Calculated properties

Compound	Case	Functional	Remark	Change in electrostatic potential difference (top vacuum minus bottom vacuum) [V]
MoSe$_{2}$/CuBiP$_{2}$Se$_{6}$ heterostructure (monolayer on polar monolayer)	2×2 on 1×1 cells, the polar layer strained to fit, as the polar layer's dipole switches from away from MoSe2 to toward it	HSE06-D3(BJ) on r2SCAN+rVV10 geometries	not checked against measurements	0.581